Computed values

## α-cristobalite SiO2(101) with 4.9 single silanols per nm², P atom (bonded to 5 F, and to O of the surface) of intact adsorbed PF5, coverage 0.61 per nm²
PBEsol ΔSCF on r2SCAN+rVV10 geometries results
remark: its lab check passed, but had no case like this; at best metastable, as a reacted form is lower
P 2p3/2 binding energy (referenced to the vacuum level of the adsorbate-free surface, calibrated to one measured line): 142.10 eV

## Ru(0001) slab with an ordered (2×2) overlayer of O adatoms in threefold hcp positions (¼ monolayer), P atom (in PH2; bonded to 2 H, and to 3 Ru of the surface) of reacted PH3 (split into PH2 (on Ru) and H (on Ru)), 0.99 nm⁻² coverage
RPBE ΔSCF on r2SCAN+rVV10 geometries results
remark: its lab check passed, but had no case like this; other products may be lower
P 2p3/2 binding energy (referenced to the Fermi level, calibrated to one measured line): 129.56 eV

## bare monoclinic-phase HfO2 (-111) substrate, P atom (bonded to 3 H, and to Hf of the surface) of intact adsorbed PH3, 0.76 nm⁻² coverage
HSE06 ΔSCF on r2SCAN+rVV10 geometries results
remark: its lab check passed, but had no case like this
P 2p3/2 binding energy (referenced to the vacuum level of the adsorbate-free surface, calibrated to one measured line): 136.72 eV

## bare, unpassivated NiSi(010) (space group No. 62, Pnma setting, b shortest), P atom (bonded to 3 H, and to Ni of the surface) of intact adsorbed PH3, 0.89 nm⁻² coverage
PBEsol ΔSCF on r2SCAN+rVV10 geometries results
remark: its lab check passed, but had no case like this; the thin slab distorts; the surface is metastable, as it has a lower form; at best metastable, as a reacted form is lower
P 2p3/2 binding energy (referenced to the Fermi level, calibrated to one measured line): 130.79 eV

## InP(100)-(2×2), ending in P dimers with one H each
PBEsol ΔSCF on r2SCAN+rVV10 geometries results
remark: its lab check passed, but had no case like this
BE(P 2p3/2) relative to E_vac for interior atoms ~6 Å beneath the surface (single-line experimental calibration): 133.35 eV

## HfO2 on Si(001), added P atom (bonded to 3 Si at 2.29 to 2.35 Å; 0.5 Å into the Si from the interface) at a Si dangling bond (backed by three Si) with P in place of the Si (charge 0; 0.5 Å into the Si from the interface) in a stack
HSE06 ΔSCF results
remark: atoms' shifts narrowly missed their lab check; one small model of the interface
B.E. of the P 2p3/2 photoelectron line w.r.t. E_v of Si, after calibration to one measured line: 128.33 eV

## adsorbate-free Ir(111), P atom (in ClP; bonded to Cl, and to 3 Ir of the surface) of reacted PCl3 (split into ClP (on Ir) and 2 × Cl (on Ir)), 0.98 nm⁻² coverage
r2SCAN ΔSCF on r2SCAN+rVV10 geometries results
remark: its lab check passed, but had no case like this; other products may be lower
P 2p3/2 binding energy (referenced to the Fermi level, calibrated to one measured line): 130.10 eV

## hydroxylated α-Al2O3 (0001) facet with bridge-bonded OH at a surface concentration of 15.3/nm², P atom (bonded to 5 F, and to O of the surface) of intact adsorbed PF5, 0.73 nm⁻² coverage
r2SCAN ΔSCF on r2SCAN+rVV10 geometries results
remark: its lab check passed, but had no case like this; at best metastable, as a reacted form is lower; a bond of the surface opens
P 2p3/2 binding energy (referenced to the vacuum level of the adsorbate-free surface, calibrated to one measured line): 140.75 eV